Calculated properties

According to Boltzmann equation in r²SCAN, defect chalcopyrite CdGa2Te4 (I-4) (temperature: 300) has a direction-averaged lattice contribution to the thermal conductivity at 300 K from Boltzmann transport theory at the r2SCAN level of 3.56 W/mK, a minimum over directions of the r2SCAN lattice thermal conductivity (LTC) at 300 K of 3.36 W/mK, a max-to-min anisotropy ratio of the phonon thermal conductivity at 300 K from r²SCAN BTE calculations of 1.18, an average phonon linewidth-to-frequency ratio at 300 K from the Boltzmann transport equation with r2SCAN of 1.00 % and a ratio of coherence conductivity κc to total lattice thermal conductivity κL at 300 K (BTE with the r2SCAN functional) of 1.10 %.